Simulation summary

According to DFT-PBEsol, Σ3 (111)[1-10] symmetric tilt grain boundary of CsCl-structured NiAl with B in interstitial sites (areal solute density 1.76 atoms/nm²) (remark: not checked against measurements) has a segregation energy from the same sort of site in bulk NiAl (negative if bound) (most stable site) of -1.46 eV.